Calculated properties

At the RPBE//rev-vdW-DF2 level, Ta(CH$_{3}$)$_{2}$(NH$_{3}$)Cl$_{2}$(ads) → Ta(CH$_{3}$)$_{2}$(NH$_{2}$)Cl$_{2}$(ads) + H(ads) on ε-TaN(10-11) (N termination) (remark: this method puts whole depositions too far uphill) shows a reaction energy (each species adsorbed separately) of -0.95 eV.

At the HSE06 ΔSCF on r²SCAN+rVV10 geometries level, a Cl atom (bonded to Si of the surface) of reacted BCl3 (split into BCl2F (with F from the slab, with no bond to the surface) and Cl (on Si)) on 2×1-reconstructed Si(100) slab with both atoms of every dimer singly F-terminated (adsorbate coverage of 0.85 per nm²) (remark: not checked against measurements; other products may be lower) shows a core-level Cl 2p3/2 binding-energy shift (relative to Cl bonded to B in gaseous BCl3) of -1.70 eV.

According to r²SCAN with HSE06 band edges, interstitial Pd (Pd$_{\mathrm{i}}$) in monoclinic ZrO$_{2}$ (space group P2$_{1}$/c, No. 14) (remark: a lower state may be missing; less sure for a partly filled d or f shell; an unsure finite-size correction; a charge may not be stable; the host's gap may be too narrow) has a transition level above valence band (+3/+2) of 0.54 eV and a transition level below conduction band (+3/+2) of 4.67 eV.

At the PBE0-D3(BJ)/SMD//B3LYP-D4 level, aqueous Si-C bond breaking with water as the reactant (Si(CH$_{2}$SiH$_{3}$)(OH)$_{2}$-CH$_{2}$SiH$_{3}$ cluster for SiC or SiCO) (adduct-free direct route in pure H₂O, 3 explicit waters in addition to the reactants) (remark: this method missed its lab check) shows a Gibbs energy barrier at 25 °C (largest rise from the reactants or any minimum reached first) of 181.7 kJ/mol and a log10 of the Eyring rate per bond in s⁻¹ (25 °C, in pure water) of -19.0.